crystal  symmetry  case  method  remark  isotropic ⁹¹Zr hyperfine coupling a [MHz]
monoclinic ZrO$_2$  P2$_1$/c  O-site Se, charge -1, spin 1/2, on the O site with 3 Zr at a mean 2.09 Å, about C1 symmetry, nucleus: Zr with 7 O at 2.06 to 2.31 Å, 5.59 Å from the atom with the most spin  PBEsol on HSE06 geometries  hardly checked against measurements for such a metal; much of the isotropic part may be the PAW potential's error; the isotropic part is numerically unsure by about 3 MHz; the orbital term is left out, and may be large; the isotropic part lacks core polarization  -5.89